With DFT-r2SCAN, we obtain for the H2O/2OH defect from one additional water molecule in a-InGaZnO₄ (3 K/ps quench) (remark: a learned potential made the glass; not checked against measurements, and a related check on crystals missed) a standard deviation over sites beside voids of the energy as two hydroxyls less that as the whole molecule of 0.42 eV.